Simulation summary

r²SCAN + Landauer transport run on B at the Σ13(431)[-111] symmetric tilt GB in bcc W, interstitial occupancy, solute areal density of 0.98×10¹⁴ cm⁻² (remark: this method missed its lab check on pure metals' clean boundaries; the functionals differ widely on the added resistance; may not be converged) finished: excess specific resistance relative to the clean boundary = -0.030 fΩ m², Sharvin-corrected specific resistance = 1.45 fΩ m², mean electron reflectance = 54.5 %, areal Landauer conductance = 0.3752 ×10¹⁵ S/m²
r²SCAN + Landauer transport run on Mn at the Σ9 (114)[1-10] symmetric tilt grain boundary in fcc Ir, substituting for Ir, 3.19 solute atoms per nm² (remark: this method missed its lab check on pure metals' clean boundaries; a lower structure may exist; what a magnetic solute adds depends strongly on the functional; may not be converged) finished: excess specific resistance relative to the clean boundary = 0.11 fΩ m², Sharvin-corrected specific resistance = 0.660 fΩ m², mean electron reflectance = 57.5 %, areal Landauer conductance = 0.8717 ×10¹⁵ S/m²